r²SCAN predicts that K hopping between interstitial positions in WN in #221 has a Bader charge of K in the lowest-energy configuration of 0.52 e, a K magnetic moment in the lowest-energy configuration of 0 μB, a defect relaxation volume in the ground state of 11.0 Å^3 and a shortest K–N interatomic distance in the most stable configuration of 2.24 angstrom.